compound & symmetry & method & result \\
\hline
La2NiPdO6 & C2/m, #12 & r²SCAN+U & average Bader volume per La atom 17.6 Å^3; average Bader volume per Ni atom 8.1 Å^3; average Bader volume per Pd atom 10.5 Å^3; average Bader volume per O atom 11.4 Å^3 \\
La2Pd2Au & Cmmm, #65 & r²SCAN & average Bader volume per La atom 22.0 Å^3; average Bader volume per Pd atom 22.6 Å^3; average Bader volume per Au atom 30.4 Å^3 \\
NaCl-type TbAs & - & r²SCAN & average Bader volume per Tb atom 17.3 Å^3; average Bader volume per As atom 32.3 Å^3 \\
C16H16CaO5S & Cmc21, #36 & r²SCAN+rVV10 & average Bader volume per Ca atom 11.7 Å^3; average Bader volume per H atom 6.3 Å^3; average Bader volume per C atom 10.7 Å^3; average Bader volume per O atom 16.5 Å^3; average Bader volume per S atom 16.4 Å^3 \\
YMoF6 & R-3, #148 & r²SCAN+U & average Bader volume per Y atom 12.6 Å^3; average Bader volume per Mo atom 13.0 Å^3; average Bader volume per F atom 17.3 Å^3 \\
Ta3MoCr8 & P3m1, #156 & r²SCAN & average Bader volume per Ta atom 15.1 Å^3; average Bader volume per Mo atom 16.5 Å^3; average Bader volume per Cr atom 12.5 Å^3 \\
Ca4LaAg2 & P21/m, #11 & r²SCAN & average Bader volume per Ca atom 21.4 Å^3; average Bader volume per La atom 40.2 Å^3; average Bader volume per Ag atom 52.7 Å^3 \\
Nd2Ni2Cd & P4/mbm, #127 & r²SCAN & average Bader volume per Nd atom 20.7 Å^3; average Bader volume per Ni atom 19.6 Å^3; average Bader volume per Cd atom 26.2 Å^3 \\
LaNi6Zn6 & Immm, #71 & r²SCAN & average Bader volume per La atom 19.3 Å^3; average Bader volume per Ni atom 13.0 Å^3; average Bader volume per Zn atom 13.1 Å^3 \\
C4H11B10ClNO3Re & P1, #1 & r²SCAN+rVV10 & average Bader volume per Cl atom 32.9 Å^3 \\
K2SnCl4·H2O & Pnma, #62 & r²SCAN & average Bader volume per K atom 21.4 Å^3; average Bader volume per Sn atom 24.8 Å^3; average Bader volume per O atom 20.1 Å^3; average Bader volume per H atom 2.5 Å^3; average Bader volume per Cl atom 33.8 Å^3 \\
Ni3AuN & Cmmm, #65 & r²SCAN & average Bader volume per Ni atom 9.8 Å^3; average Bader volume per Au atom 18.5 Å^3; average Bader volume per N atom 7.8 Å^3 \\